| Crystal | Symmetry | Case | Functional | Remark | Result |
|---|---|---|---|---|---|
| Sr2Zr3O8 | C2/m | N on O's site, site 4i at 0.1 0 0.41 | r2SCAN with HSE06 band edges | further charges may be stable | unpaired electron number in the q = +3 state 0.00; unpaired electron number in the q = +2 state 1; unpaired electron number in the q = 0 state 1; unpaired electron number in the q = -1 state 0.00 |
| SnHfO$_4$ | No. 65 | antimony-for-tin substitution | r2SCAN with HSE06 band edges | - | unpaired electron number in the q = +1 state 0.00; unpaired electron number in the q = 0 state 1; unpaired electron number in the q = -1 state 0.00 |
| scandium tungstate | No. 60 | tungsten self-interstitial | r2SCAN with HSE06 band edges | further charges may be stable | unpaired electron number in the q = +6 state 0.00; unpaired electron number in the q = +5 state 1; unpaired electron number in the q = +3 state 1; unpaired electron number in the q = +2 state 0.00; unpaired electron number in the q = +1 state 1; unpaired electron number in the q = 0 state 0.00 |
| Sr$_2$BN$_2$F | No. 62 | oxygen-for-nitrogen substitution, multiplicity 4, Wyckoff letter c, fractional position 0.32, 0.25, 0.73 | r2SCAN with HSE06 band edges | further charges may be stable | unpaired electron number in the q = +1 state 0.00; unpaired electron number in the q = 0 state 1 |
| MgGeAs2 | I-42d | Cr on Mg's site | r2SCAN with HSE06 band edges | - | unpaired electron number in the q = +1 state 3; unpaired electron number in the q = 0 state 4; unpaired electron number in the q = -1 state 5 |
| B-Ta2O5 | C2/c | N on O's site, site 8f at 0.11 0.45 0.97 | r2SCAN with HSE06 band edges | - | unpaired electron number in the q = +3 state 0.00; unpaired electron number in the q = +2 state 1; unpaired electron number in the q = +1 state 0.00; unpaired electron number in the q = -1 state 0.00 |
| Al$_3$DyCl$_{12}$ | No. 151 | chlorine monovacancy, multiplicity 6, Wyckoff letter c, fractional position 0.01, 0.18, 0.51 | r2SCAN+rVV10 with HSE06 band edges | - | unpaired electron number in the q = +1 state 0.00; unpaired electron number in the q = 0 state 1; unpaired electron number in the q = -1 state 0.00 |
| α-PbO2-type SnO2 | Pbcn | interstitial O | r2SCAN with HSE06 band edges | - | unpaired electron number in the q = +2 state 0.00; unpaired electron number in the q = +1 state 1; unpaired electron number in the q = 0 state 0.00 |